Calculated properties

- AlGa2Zr6(10-10) surface in P-62m, d_slab = 19.5 Å: PBEsol electron work function 3.77 eV
- PdSi3Sr(100) surface in I4mm, d_slab = 8.5 Å: r2SCAN electron work function 3.84 eV
- VPt4 in I4/m, (110) surface, 8.7 Å film: r2SCAN surface formation energy 2.27 J m⁻²
- MoO12W4 in I4/mmm: HISS D(E) averaged from about 0.4 eV below to about 0.4 eV above EF 0.180 states/eV per atom, spin polarization ratio near the Fermi energy 57.22 %, largest local magnetic moment (spin contribution) 0.944 μB
- Pt4RhV5(110) surface in P4/mmm, d_slab = 7.6 Å: PBEsol surface formation energy 3.02 J m⁻²
- CMoV in P3m1: r²SCAN+SOC D(E) averaged from about 0.4 eV below to about 0.4 eV above EF 0.477 states/eV per atom
- CoCu(11-20) surface in R-3m, d_slab = 3.7 Å: r²SCAN+rVV10 electron work function 4.41 eV
- MnNi5(100) surface in Cmmm, d_slab = 3.5 Å: PBEsol D(E) averaged from about 0.2 eV below to about 0.2 eV above EF 1.525 states/eV per atom, spin polarization ratio near the Fermi energy -68.96 %, largest local magnetic moment (spin contribution) 3.756 μB